First-principles data

YAu4Zn3 in R-3m by r²SCAN -> unscreened plasma frequency 6.32 eV, Fermi velocity vF (rms) 8.73 ×10⁵ m/s, bulk resistivity × electron mean free path 11.3 ×10⁻¹⁶ Ω m², ωp,min 4.86 eV, maximum Drude plasma frequency 6.94 eV, resistivity–mean free path product along the best axis 9.70 ×10⁻¹⁶ Ω m²
La4Ge2Te in I-42d by r²SCAN -> total spin moment M_spin with spin–orbit coupling (SOC) 1.52 μB per formula unit
LaMgIn4O8 in #160 by r²SCAN -> B0 136 GPa
Pr3Au3Sb4 in #220 by r²SCAN+rVV10 -> elastic stiffness C11 141 GPa, elastic stiffness C12 57.4 GPa, elastic stiffness C44 45.8 GPa
Ta4W in #87 by r²SCAN -> unscreened plasma frequency 6.48 eV, Fermi velocity vF (rms) 5.30 ×10⁵ m/s, bulk resistivity × electron mean free path 6.47 ×10⁻¹⁶ Ω m², ωp,min 5.94 eV, maximum Drude plasma frequency 7.44 eV, resistivity–mean free path product along the best axis 4.81 ×10⁻¹⁶ Ω m²
NbPtCu in #187 by r²SCAN -> ρλ along the worst axis 9.10 ×10⁻¹⁶ Ω m²
RbYSnS3 in Pnma by r²SCAN+rVV10 -> theoretical band gap 1.44 eV
FrH2I in #59 by r²SCAN+rVV10 -> valence-band separation Ev1 − Ev2 0.00 eV
Na2Co(H2P2O7)2·4H2O in #11 by r²SCAN+U+rVV10 -> average volume per atom 10.1 Å³/atom
Ba2Ni2Al in C2/c by r²SCAN -> interband part of Im ε(ω) at a photon energy of 0.5 eV 67, interband part of Im ε(ω) at a photon energy of 0.75 eV 39, interband part of Im ε(ω) at a photon energy of 1 eV 24, interband part of Im ε(ω) at a photon energy of 1.25 eV 21, interband part of Im ε(ω) at a photon energy of 1.5 eV 20, interband part of Im ε(ω) at a photon energy of 2 eV 15
TaCr2B6 in P6/mmm by r²SCAN -> elastic stiffness C11 630 GPa, elastic stiffness C12 98.2 GPa, elastic stiffness C13 93.9 GPa, elastic stiffness C33 451 GPa, elastic stiffness C44 178 GPa
LaPd4S2 in P42/mnm by r²SCAN -> heat of formation -0.85 eV/atom